Simulation summary

compound & symmetry & theory & birefringence Δn (n$_e$ − n$_o$) \\
\hline
zinc-blende ZnSe & F-43m & PBE & 0.000 \\
cubic Cu$_4$ICl$_3$ & P$\bar{4}$3m & PBEsol & 0.000 \\
MgZnRh4O8 & F-43m & PBE & 0.000 \\